First-principles data

r²SCAN gives BeInAlS4 (space group I-4) a mean Bader basin volume (Be) of 2.0 Å³, a mean Bader basin volume (In) of 18.2 Å³, a mean Bader basin volume (Al) of 5.3 Å³ and a mean Bader basin volume (S) of 30.3 Å³.